When a nanosheet of Hf1 Se1 Te1 is calculated with DFT-HSE06 (remark: doubtful: it includes the strain energy of another functional's geometry), the mixing energy relative to isostructural HfSe2 and HfTe2 sheets is 9.382 meV per atom.
We ran MACE-MPA-0 (machine-learned potential) on a sheet of Hf4Te3Se5 (remark: doubtful: the cell and its end members may not have kept one structure) and found that its mixing energy relative to isostructural HfSe2 and HfTe2 sheets is 3.768 meV per atom.